First-principles data

formula	case	theory	remark	eQV_zz/h at the ⁷⁵As nucleus [MHz]	Voronoi spin population of the atom [electrons]
GaAs (gallium(III) arsenide)	N_As–Ga_As, charge 0, spin 1, about Cs symmetry, nucleus: As with 4 Ga at 2.45 to 2.47 Å, 4.02 Å from the atom with the most spin, mean of 2 alike, the higher in isotropic coupling's size of 2 such	DD-PBE0 on HSE06 geometries	the ground state is unsure	21.4	0.052